Simulation summary

According to r2SCAN meta-GGA, NiP₂ [P2₁/c] has a magnetic moment per atom of 0.00 μB/atom.
According to r2SCAN meta-GGA, SnPdMg [Pnma] has an enthalpy of formation of -0.52 eV per atom.
According to r2SCAN meta-GGA, CdZnC₂O₆ [P1̄] has a mean atomic volume of 10.4 Å³ per atom.
According to r²SCAN+D3, skippenite (Bi2TeSe2) [R-3m] has a mean Born dynamical charge on Bi of 5.69 e, a refractive index for light polarised along the slowest principal axis of 4.64 and a minimum optical vibrational frequency of 42 cm-1.
According to HSE06 hybrid DFT, MgSnGeO5 [C2/c] has a calculated band gap of 4.41 eV.
At the GGA-PBE level, SnCuNiZr [F4̄3m] shows a mean atomic volume of 16.2 Å³ per atom.
According to r²SCAN+rVV10, Cs2MnGeCl6 [Amm2] has a conduction-band density of states effective mass of 0.85 m_e, a smallest principal value of the conduction-band effective mass tensor of 0.54 m_e, a largest principal value of the conduction-band effective mass tensor of 0.91 m_e, a splitting between the lowest and next conduction bands at the conduction band minimum of 0.09 eV, a DOS effective mass md* for holes of 0.56 m_e and a smallest principal effective mass of holes of 0.22 m_e.
At the r²SCAN+rVV10 level, Cs2Pd3Se4 [Fmmm] shows an enthalpy of formation of -0.86 eV per atom.
At the r2SCAN meta-GGA level, ReSiP [I4mm] shows an enthalpy of formation of 0.18 eV per atom.
At the GGA-PBEsol level, ZnPt₂Li₂Ge₂ [Pmm2] shows a ρ of 9.72 g/cm³ and a density of states at the Fermi energy of 0.36 per eV per atom.
At the GGA-PBEsol level, Rh₂LaSi₂ [I4/mmm] shows a ρ of 7.77 g/cm³ and a density of states at the Fermi energy of 0.58 per eV per atom.
At the r2SCAN meta-GGA level, Sn₂CuZr [P4/nmm] shows a mean atomic volume of 20.1 Å³ per atom.
According to r2SCAN meta-GGA, Hg₂Na [P6/mmm] has an intermediate principal plasma energy normalized to the largest of 0.78.
According to GGA-PBEsol, GaPdMg₂ [P6₃/mmc] (wavelength: 633, thickness: 10) has a lowest principal plasma energy of 3.62 eV, an intermediate principal plasma energy normalized to the largest of 1, a reflectance at 633 nm of 65 %, a plasmonic FOM (−Re ε/Im ε) at 633 nm of 0.31, a color coordinate L* of 81 and a red–green coordinate a* of 5.
According to HSE06 hybrid DFT, BiMg₃Sb [P3m1] has a calculated band gap of 0.42 eV.
According to r²SCAN+rVV10, MgCs₃I₅ [I4/mcm] has a magnetic moment per atom of 0.00 μB/atom.
At the r²SCAN+rVV10 level, Al₂BaTeBr₆ [P1] shows a mean atomic volume of 35.1 Å³ per atom.
According to r²SCAN+rVV10, SrAg₂SiSe₄ [I222] has a magnetic moment per atom of 0.00 μB/atom.
According to r2SCAN meta-GGA, W₂NaO₆ [Fm3̄m] has a lowest principal plasma energy of 4.61 eV, a solar-weighted absorptance of a planar surface of 41 %, a plasmonic FOM (−Re ε/Im ε) at 633 nm of 1.70, a reflectance at 633 nm of 59 %, a luminous transmittance in daylight (10 nm film) of 97 % and a reflectance difference between polarizations at 633 nm of 0 points.
At the r2SCAN meta-GGA level, RhTeBr [Pnma] shows an enthalpy of formation of -0.42 eV per atom.
According to GGA-PBE, CoLiP [P4/nmm] has a highest magnetic moment on any atom of 0.29 μB, a saturation magnetization of 0.09 T, a spin polarization ratio at the Fermi energy (absolute value) of 49 % and an energy advantage of parallel spin alignment over the best alternative arrangement of 2 meV per magnetic atom.
At the r²SCAN+rVV10 level, AlKTe₂ [I4/mcm] shows a bulk modulus B of 24 GPa.
According to r2SCAN meta-GGA, CoZrGeH [P4/nmm] has a ρ of 7.74 g/cm³, an energy relative to competing phases of -19 meV/atom, a cohesive energy per atom of 4.71 eV per atom and a density of states at the Fermi energy of 0.38 per eV per atom.
At the r2SCAN meta-GGA level, AgNaSe [Pnma] shows an enthalpy of formation of -0.75 eV per atom.
According to PBEsol with the coupling to phonons, fluorite-type PtAl2 [Fm-3m] has a Sommerfeld coefficient of 3.91 mJ/(mol K²).
At the anisotropic Eliashberg theory in PBEsol level, AlIr₂Mg [Fm3̄m] shows a superconducting critical temperature Tc (anisotropic Migdal–Eliashberg) of 0.0 K.
At the HSE06 hybrid DFT level, Cs2SnO2 [P212121] shows a calculated smallest valence-to-conduction band separation at the same k-point of 2.88 eV.
At the r²SCAN+rVV10 level, LaBaNaCl₆ [P3] shows a minimum optical vibrational frequency of 69 cm-1 and a frequency of the highest phonon mode of 244 cm-1.
According to GGA-PBE, MgAuSb [P63mc] has a magnetic moment per atom of 0.00 μB/atom.
At the r²SCAN+D4 level, Sc₃AsO₆ [I2₁3] shows a magnetic moment per atom of 0.00 μB/atom.
At the r2SCAN meta-GGA level, NbOCl₂ [Pmn2₁] shows a mean atomic volume of 21.4 Å³ per atom.
At the r²SCAN+rVV10 level, GaLa₃Cl₃ [Pm3̄m] shows a mean atomic volume of 30.1 Å³ per atom.